Calculated properties

Task: estimate the LAK result for NiAs-type ScTe (r²SCAN geometry) (remark: without dispersion, so weakly bound layers or chains may lie too far apart).
Answer: Sharvin conductance per unit area through the (0001) plane 0.495 ×10¹⁵ S/m², Sharvin conductance per unit area through the (10-10) plane 0.295 ×10¹⁵ S/m², Sharvin conductance per unit area through the (11-20) plane 0.311 ×10¹⁵ S/m² and Sharvin conductance per unit area through the (10-11) plane 0.361 ×10¹⁵ S/m²